First-principles data

Task: estimate the RPBE on rescaled rev-vdW-DF2 geometries result for N adsorbed on Mo(110) (1.8 N atoms/nm², most stable site) (remark: the same calculation in rev-vdW-DF2 missed its lab check on pure metals).
Answer: adsorption energy (N taken from gaseous NH3 minus 3/2 H2, negative if exothermic) -0.62 eV

Q: What does RPBE on rescaled r2SCAN geometries give for a freestanding 0.95 nm (110) film of cubic iridium (Fm3̄m, no. 225) (7 atomic layers)?
A: The density of states at the Fermi level is 1.47 states/(eV atom).

Task: estimate the optB88-vdW//r2SCAN+rVV10 result for the reaction WCl5 → WCl4* + Cl* at a full inhibitor layer of aniline (bound by aniline → C6H6N* + ½ H2; 4.5 per nm²), less one molecule per cell, on bare TiN(100) surface (1.78 nm² cell) (remark: not checked against measurements).
Answer: reaction energy (from the separated reactants to the adsorbed products) -3.90 eV

Q: What does r2SCAN give for the cobalt interstitial (Coᵢ) in hexagonal lanthana (P3̄m1, no. 164) (in the lowest form on its migration path) (remark: a rival form or path lies close; not checked against measurements)?
A: The relaxation volume (charge 0) is 20.8 Å³.

Task: estimate the RPA@PBEsol//r2SCAN+rVV10 result for atomic N adsorbed on Ru(0001), with a quarter layer of O in hcp hollows (2×2) (coverage 0.99 per nm²) (remark: not checked against measurements).
Answer: adsorption energy (negative if bound) -4.92 eV

Q: What does ωB97M-V//ωB97X-D3(BJ) give for gaseous Ir(MeCp)(CO)2 (name: dicarbonyl(methylcyclopentadienyl)iridium)?
A: The change in the cation's energy on relaxing from the neutral's geometry is -0.36 eV.

Q: What does HSE06 + Boltzmann transport with a constant mean free path give for tetragonal ScAg₄ (I4/m, no. 87) (r2SCAN structure) (remark: not checked against measurements)?
A: The transverse orbital magnetoresistance Δρ/ρ (averaged over three axes, with field times mean free path at 100 T nm) is 1.2 %, the transverse orbital magnetoresistance Δρ/ρ (averaged over three axes, with field times mean free path at 1000 T nm) is 30 %, the longitudinal orbital magnetoresistance Δρ/ρ (averaged over three axes, with field times mean free path at 100 T nm) is 0.71 % and the longitudinal orbital magnetoresistance Δρ/ρ (averaged over three axes, with field times mean free path at 1000 T nm) is 16 %.

Q: What does transition-state theory on HSE06-D3(BJ)//r2SCAN+rVV10 give for the reaction [C6H4N3]* + HfCl4 → Cl* + [C6H4N3]HfCl3 at a full inhibitor layer of benzotriazole (bound by benzotriazole + NH2* → C6H4N3* + NH3; 3.4 per nm²), less one molecule per cell, on NH₂/NH-terminated amorphous Si₃N₄ (4.3 NH₂/nm², 4.3 NH/nm²) (1.16 nm² cell, gas at 10 Pa) (remark: not checked against measurements; an unconfirmed saddle; its edge-sharing tetrahedra may be unusually reactive; one patch of a glass that a learned potential made; the slab has a lower form; with estimated vibrations)?
A: The Arrhenius activation energy of the reaction from the adsorbed state (250 °C) is 0.78 eV, the log10 of the rate constant of the reaction from the adsorbed state in s⁻¹ (250 °C) is 5.6, the log10 of the reverse rate constant in s⁻¹ (250 °C) is 9.2 and the log10 of the reaction probability per collision (250 °C) is -0.8.

Task: estimate the r2SCAN+rVV10 result for Ir/1T-PtS₂ monolayer with one upper-face S monovacancy (one Ir atom, no substrate) (where it lands from above).
Answer: Bader charge of Ir 0.18 e, Hirshfeld moment of Ir 0.99 μB, net spin moment 1 μB and shortest Ir-Pt distance 2.50 Å

Task: estimate the PBEsol result for beta′-TaRu (r2SCAN structure) (remark: the lattice has imaginary phonons at 295 K in one or more functionals).
Answer: product ρλ of resistivity and mean free path (constant mean free path, along a) 6.54 ×10⁻¹⁶ Ω m², product ρλ of resistivity and mean free path (constant mean free path, along c) 4.88 ×10⁻¹⁶ Ω m² and product ρλ of resistivity and mean free path (constant mean free path, from the conductivity's mean over directions) 5.88 ×10⁻¹⁶ Ω m²

Task: estimate the optB88-vdW//r2SCAN+rVV10 result for the reaction O-H* + MoCl5 → O-MoCl4* + HCl at a full inhibitor layer of ethanol (bound by EtOH + OH* → C2H5O* + H2O; 5.9 per nm²), less one molecule per cell, on a-HfO₂ with an OH site density of 6.7 sites/nm² (1.19 nm² cell) (remark: not checked against measurements; from a constrained structure, not a true saddle; one patch of a glass that a learned potential made).
Answer: transition-state energy (relative to the separated reactants) -0.45 eV and shift of the transition-state energy by the inhibitor (inhibited less uninhibited surface, each at its best site) 1.44 eV

Q: What does r2SCAN+rVV10 give for an anatase TiO₂ supercell of 16 formula units with 2 Ti replaced by Al and 1 O vacancy (one quasi-random cell, stress-free, space group P1, the ideal anatase cell's axes a ≤ b) (remark: not checked against measurements; includes local shifts around the defects)?
A: The mean polar displacement of Ti along a is 0.010 Å, the mean polar displacement of Ti along b is 0.029 Å, the mean polar displacement of Ti along c is 0.025 Å and the ionic polarization from formal charges is 5.2 μC/cm².

Q: What does ωB97X-D3(BJ) give for gaseous InMe(NiPr2)⁺ (singlet, cation of: (diisopropylamido)(methyl)indium)?
A: The In-C distance (center to ligand) is 2.072 Å, the In-N distance is 1.936 Å and the C-In-N angle is 180 degrees.

Q: What does RPBE on rescaled rev-vdW-DF2 geometries give for substitutional Ti on one Si site 1.5 Å below the Si-terminated CoSi₂(111) surface (remark: the same calculation in rev-vdW-DF2 missed its lab check on pure metals; the thin clean slab is slightly more stable with its upper planes slid)?
A: The substitution energy (Ti taken from solid Ti, Si returned to solid Si) is -0.19 eV and the segregation energy (from the like site 6.1 Å deep, negative if this site is favored) is -0.02 eV.

Task: estimate the r2SCAN+rVV10 result for the band of the umbrella of CH3 bonded to Si (3 modes per cell) at the reacting site after the step O-H* + SiMe3(NMe2) → O-SiMe3* + HNMe2 on bixbyite In₂O₃(111) hydroxylated to 3.4 bridging OH groups per nm² (1.8 nm² cell) (remark: not checked against measurements; noisy force constants; the product may have lower forms).
Answer: infrared intensity (per cell, field normal to the surface) 18 km/mol

Q: What does r2SCAN on r2SCAN+rVV10 geometries give for the reaction Si-CH3 + H2O → Si-OH + CH4 of one molecule with one Si-CH3 bond in non-crystalline SiC hydrogenated to 42 at.% H (cell formula Si₄₀C₄₄H₆₀) (lowest found in a search over such bonds) (remark: barely checked against measurements; the glass is a bond-switching model; probably about 0.2 eV too low, to judge by coupled cluster on molecules)?
A: The transition-state energy (relative to the free gas and the empty glass) is 1.77 eV.